Calculated properties

PBEsol gives a neutral Co-on-Ni antisite (site 1 of 2) in CoNi3Si8 in Pmmm (24-atom cell, from the pure elements) a formation enthalpy of -0.6 eV. PBE predicts that the (001) surface plane of gray tin (Sn) (hydrogen-terminated film, 11.4 Å thick) has a γ (relative to bulk and molecular H₂) of 0.665 J/m2.